Computed values

[HSE06//r2SCAN+rVV10] initially bare Cu2O(111), after adsorbing 14.5 HCl per nm², reaction HCl(g) → HCl(surface, split or whole), 1.24 nm² cell (remark: not checked against measurements; a rebuilt layer, which a real surface needn't reach): integral reaction energy at this coverage, averaged from zero coverage = -1.19 eV, average reaction energy from 9.7 per nm² to this coverage = -0.79 eV
[PBEsol on rescaled r2SCAN geometries] one argon atom introduced into the amorphous Ti37Al27C36 structure, in one cell, at the highest saddle of the easiest endless path, with nearby atoms Ti 2.30, C 2.48, Al 2.56, Ti 2.63 Å away, without zero-point energy (remark: not checked against measurements; a saddle's energy may be too low, if the glass itself settled; an unconverged hop may be higher; for H in metallic glasses such barriers are mostly above the measured ones; a learned potential made the glass): Q_perm per atom, from Ar gas = 6.36 eV
[DFT (r2SCAN)] gallium zinc oxide (amorphous, 1 Ga per 1 Zn), O atom (bonded to 1 Ga and 3 Zn; 3.73 Å from the defect) at interstitial H (charge -1; as a hydroxyl; nearest metals Ga at 2.5 Å, Ga at 2.6 Å, Zn at 2.6 Å, Zn at 2.9 Å and Zn at 3.4 Å) (remark: not checked against measurements; a learned potential made the glass; metals trap two of the electrons; includes a lasting rearrangement of the glass; without the cell's charged background, about 0.2 eV higher per unit of positive charge; with the core hole its sign may differ): initial-state O 1s binding energy relative to the average for oxygen in the defect-free film = -0.57 eV, initial-state ΔBE(O 1s) vs. the same atom without the defect = 0.01 eV
[DLPNO-CCSD(T)/CBS//B3LYP-D4 plus ωB97M-V/SMD solvation] aqueous-phase Si–H scission by OH⁻ in the Si(SiH3)3-H cluster model of Si, 1 extra explicit H2O, 1 M etchant, associative mechanism (remark: this method missed its lab check; with so few waters the barrier may be far off): Gibbs free energy barrier at 25 °C (largest rise from the reactants or any preceding minimum) = 59.6 kJ/mol, per-bond log10 TST rate (rate in s⁻¹) for 1 M etchant at T = 25 °C = 2.4
[r2SCAN+rVV10//rev-vdW-DF2] MoO(OH)Cl2 adsorbed on tetragonal MoSi2(110) with mixed Mo/Si termination (remark: the same calculation in rev-vdW-DF2 missed its lab check): formation energy ΔEf with respect to solid molybdenum and gaseous HCl, H2O and H2 = -4.50 eV
[PBEsol on HSE06 geometries] monoclinic HfO2 in P21/c, monoclinic, Sc substitutional on Hf adjacent to a Zr substitutional on Hf, charge 0, spin 1/2, about C1 symmetry, nucleus: O with 2 Hf at 2.14 to 2.23 Å and 1 Sc at 2.19 Å, with the most spin: ¹⁷O isotropic hyperfine coupling constant = -17.9 MHz, anisotropic ¹⁷O hyperfine coupling constant b (A∥ = a + 2b) = -71.6 MHz, eQV_zz/h at the ¹⁷O nucleus = -7.64 MHz, Voronoi spin population of the atom = 0.492 electrons
[r2SCAN+rVV10] Br/Ru(10-10) with 13.1 Br atoms nm⁻² adsorbed on the originally clean surface, 0.92 nm^2 surface supercell (remark: a rebuilt layer, which a real surface needn't reach; from a provisional projection; r2SCAN+rVV10's magnetism here may be an artefact): average Br–Ru ICOHP of added Br bonded to 3 Ru = -1.87 eV, ICOBI-derived mean bond order of Br–Ru bonds formed by added Br having 3 Ru in the first coordination shell = 0.29
[RPBE//rev-vdW-DF2] the reaction CH3CH2OH* → CH2CH2OH* + H* on Ir(111) precovered with 7.8 CO per nm², 1.03 nm² cell (remark: the barrier may be too high, as the path starts above the reactants' lowest state; the layer rearranges into a higher form than its reference, and a lower one may exist): transition-state energy referenced to the vapour-phase reactant = 2.37 eV, ETS(covered) − ETS(clean), both relative to the gas phase = 1.44 eV
[DFT (r2SCAN)] α-quartz SiO2 in P3221, trigonal, N substitutional on O adjacent to a Zr substitutional on Si, q = +1 (remark: such values missed their lab check): O 1s XPS binding energy shift from the pristine host (initial-state approximation, one atom 3.3 Å away from the defect center) = 2.08 eV, initial-state ΔEB(O 1s), defective minus perfect crystal, for a single atom 3.4 Å from the defect centre (lower signed value of 2 site types there) = 0.93 eV, initial-state O 1s core-level shift (CLS, binding-energy scale) from pristine bulk for one atom in the shell 3.4 Å from the defect center, higher in value of the shell's 2 site classes = 2.09 eV, O 1s XPS binding energy shift from the pristine host (initial-state approximation, one atom 3.5 Å away from the defect center) = 0.49 eV, Si 2p XPS binding energy shift from the pristine host (initial-state approximation, one atom 3.6 Å away from the defect center) = 0.53 eV, O 1s XPS binding energy shift from the pristine host (initial-state approximation, one atom 3.7 Å away from the defect center) = 0.89 eV
[r2SCAN+rVV10//rev-vdW-DF2] the reaction Mo(CH2CHCH2)Cp(CO)2* → MoCp(CO)2* + CH2CHCH2* on Mo(321) precovered with 1.8 (Cp) per nm², 1.67 nm² cell (remark: the same calculation in rev-vdW-DF2 missed its lab check on clean surfaces' barriers; the barrier may be far too high, as the path may not begin at the reactant's lowest pose; the clean surface was searched harder than the layer; DFT didn't follow the whole path; the clean surface's value is doubtful): ETS(covered) − ETS(clean), both relative to the gas phase = 0.75 eV
[HISS] O vacancy near the interface of SiO2 on Si0.5Ge0.5(001) strained to Si, in a-SiO2, 0.4 Å from interface 1, site bonded to 2 Si, EF at the Si0.5Ge0.5 VBM, referenced to molecular O2 (remark: one site in one model; not checked against measurements): defect formation energy in charge state +2 = 8.14 eV, defect formation energy in charge state +1 = 8.10 eV, defect formation energy in charge state 0 = 5.25 eV
[DD-PBE0 on HSE06 geometries] ordered Hf0.5Zr0.5O2 in Pc, monoclinic, Al substitutional on Zr adjacent to a W substitutional on Hf, polar orthorhombic phase, Hf and Zr in alternate (001) planes, charge -2, spin 3/2, about C1 symmetry, nucleus: Al with 6 O at 1.87 to 2.08 Å, part of the defect, 3.62 Å from the atom with the most spin (remark: the isotropic part lacks core polarization): ²⁷Al Fermi contact coupling A_iso = 12.6 MHz, axial part b of the aluminum-27 hyperfine interaction (A∥ = A_iso + 2b) = 0.83 MHz